Calculated properties

According to r²SCAN+rVV10 with HSE06 band edges, a film of trigonal La2O3(01-11) on trigonal Sm2O2S(0001), lattice match 2 (remark: 4f levels left out) has a valence band offset of La2O3 with respect to Sm2O2S of -0.924 eV and a conduction band offset of La2O3 with respect to Sm2O2S of 0.417 eV. According to r²SCAN+rVV10 with HSE06 band edges, Fm-3m SrS(100) on F-43m NbRuSb(110), fit 2 has a valence band offset of SrS with respect to NbRuSb of -1.94 eV and a conduction band offset of SrS with respect to NbRuSb of 0.481 eV. At the r²SCAN+rVV10 with HSE06 band edges level, P-3m1 Ac2O3(0001) on F-43m InP(111)A, fit 2 shows a valence band offset of Ac2O3 with respect to InP of -2.01 eV and a conduction band offset of Ac2O3 with respect to InP of 1.49 eV. At the r²SCAN+rVV10 with HSE06 band edges level, a film of tetragonal PrOCl(001) on cubic MgSe(100) (remark: 4f levels left out) shows a valence band offset of PrOCl with respect to MgSe of -2.62 eV and a conduction band offset of PrOCl with respect to MgSe of 0.735 eV. According to r²SCAN+rVV10 with HSE06 band edges, Pnma TlAgTe(001) on R-3m Ba3V2O8(0001) has a valence band offset of TlAgTe with respect to Ba3V2O8 of 2.84 eV and a conduction band offset of TlAgTe with respect to Ba3V2O8 of -1.63 eV. According to r²SCAN+rVV10 with HSE06 band edges, R-3m NaTmS2(10-14) on I-42d CuGaSe2(110), fit 2 (remark: 4f levels left out) has a valence band offset of NaTmS2 with respect to CuGaSe2 of -1.76 eV and a conduction band offset of NaTmS2 with respect to CuGaSe2 of 0.0433 eV. At the r²SCAN+rVV10 with HSE06 band edges level, P63/mmc K3P(0001) on P63/mmc MoSe2(0001) shows a valence band offset of K3P with respect to MoSe2 of 0.706 eV and a conduction band offset of K3P with respect to MoSe2 of 0.178 eV. According to r²SCAN+rVV10 with HSE06 band edges, a film of cubic PbSe(100) on rhombohedral BaSiF6(10-10) has a valence band offset of PbSe with respect to BaSiF6 of 5.92 eV and a conduction band offset of PbSe with respect to BaSiF6 of -4.08 eV. At the r²SCAN+rVV10 with HSE06 band edges level, a film of orthorhombic LaInO3(001) on orthorhombic SrN6(011) shows a valence band offset of LaInO3 with respect to SrN6 of 0.114 eV and a conduction band offset of LaInO3 with respect to SrN6 of -0.451 eV. According to r²SCAN+rVV10 with HSE06 band edges, a film of tetragonal SnF4(001) on orthorhombic PbZrO3(100), lattice match 2 has a valence band offset of SnF4 with respect to PbZrO3 of -5.13 eV and a conduction band offset of SnF4 with respect to PbZrO3 of -3.12 eV. At the r²SCAN+rVV10 with HSE06 band edges level, a film of trigonal Ge2Sb2Te5(0001) on monoclinic YNbO4(010) shows a valence band offset of Ge2Sb2Te5 with respect to YNbO4 of 3.49 eV and a conduction band offset of Ge2Sb2Te5 with respect to YNbO4 of -1.36 eV. According to r²SCAN+rVV10 with HSE06 band edges, a film of tetragonal CaHCl(001) on cubic GaAs(100), lattice match 2 has a valence band offset of CaHCl with respect to GaAs of -2.55 eV and a conduction band offset of CaHCl with respect to GaAs of 1.07 eV. According to r²SCAN+rVV10 with HSE06 band edges, a film of trigonal SiO2(10-10) on rhombohedral AlF3(0001), lattice match 3 has a valence band offset of SiO2 with respect to AlF3 of 2.27 eV and a conduction band offset of SiO2 with respect to AlF3 of -0.608 eV. At the r²SCAN+rVV10 with HSE06 band edges level, a film of monoclinic GdNbO4(010) on tetragonal CaO2(001), lattice match 2 (remark: 4f levels left out) shows a valence band offset of GdNbO4 with respect to CaO2 of -1.78 eV and a conduction band offset of GdNbO4 with respect to CaO2 of -1.71 eV. At the r²SCAN+rVV10 with HSE06 band edges level, I41/amd ThCl4(100) on P-62m CaP(10-10) shows a valence band offset of ThCl4 with respect to CaP of -4.23 eV and a conduction band offset of ThCl4 with respect to CaP of -0.174 eV. According to r²SCAN+rVV10 with HSE06 band edges, a film of orthorhombic YF3(010) on orthorhombic Rb2P3(111) has a valence band offset of YF3 with respect to Rb2P3 of -7.30 eV and a conduction band offset of YF3 with respect to Rb2P3 of 1.66 eV. According to r²SCAN+rVV10 with HSE06 band edges, a film of cubic BeTe(110) on tetragonal Ba2ZrO4(001) has a valence band offset of BeTe with respect to Ba2ZrO4 of 1.89 eV and a conduction band offset of BeTe with respect to Ba2ZrO4 of -0.341 eV. At the r²SCAN+rVV10 with HSE06 band edges level, a film of rhombohedral InF3(01-12) on monoclinic Sb2AsS2(20-1) shows a valence band offset of InF3 with respect to Sb2AsS2 of -6.22 eV and a conduction band offset of InF3 with respect to Sb2AsS2 of -0.388 eV. According to r²SCAN+rVV10 with HSE06 band edges, I4/mmm Bi2O2Te(112) on P-3m1 BaMg2As2(10-11) has a valence band offset of Bi2O2Te with respect to BaMg2As2 of -0.178 eV and a conduction band offset of Bi2O2Te with respect to BaMg2As2 of -1.55 eV. At the r²SCAN+rVV10 with HSE06 band edges level, a film of cubic Li2O(111) on rhombohedral Ca2Pt3O8(0001) shows a valence band offset of Li2O with respect to Ca2Pt3O8 of 1.30 eV and a conduction band offset of Li2O with respect to Ca2Pt3O8 of 5.01 eV. According to r²SCAN+rVV10 with HSE06 band edges, a film of orthorhombic RuSb2(010) on rhombohedral InGaZnO4(11-20) has a valence band offset of RuSb2 with respect to InGaZnO4 of 2.39 eV and a conduction band offset of RuSb2 with respect to InGaZnO4 of -0.0752 eV. According to r²SCAN+rVV10 with HSE06 band edges, a film of tetragonal Ba2OTe(001) on tetragonal Cu2ZnSnS4(100) has a valence band offset of Ba2OTe with respect to Cu2ZnSnS4 of 0.368 eV and a conduction band offset of Ba2OTe with respect to Cu2ZnSnS4 of 1.45 eV. At the r²SCAN+rVV10 with HSE06 band edges level, a film of cubic InAs(110) on monoclinic Cu2SiSe3(010) shows a valence band offset of InAs with respect to Cu2SiSe3 of 0.00195 eV and a conduction band offset of InAs with respect to Cu2SiSe3 of -1.12 eV. According to r²SCAN+rVV10 with HSE06 band edges, a film of orthorhombic Y3TaO7(110) on cubic Si(111) has a valence band offset of Y3TaO7 with respect to Si of -3.70 eV and a conduction band offset of Y3TaO7 with respect to Si of 0.246 eV.